rock-salt GaN co-doped with 12.5 at.% Be and 12.5 at.% Si (cation basis) (stress-free, one quasi-random Ga36Be6Si6N48 cell) was studied in DFT-LDA (remark: not checked against measurements), where its lattice constant a equals 4.132 angstrom.